Calculated properties

## amorphous HfO₂ surface with an OH density of 6.7 nm⁻², reaction O-H* + HfCl4 → O-HfCl3* + HCl at a full inhibitor layer of ethanethiol (bound by EtSH + OH* → C2H5S* + H2O; 3.3 per nm²), less one molecule per cell,, 1.19 nm² surface unit cell
r²SCAN+rVV10 results
remark: one patch of a glass that a learned potential made
Bader charge on the reacting Hf atom in the transition state: 2.48 e
Bader charge on the reacting Cl atom in the transition state: -0.37 e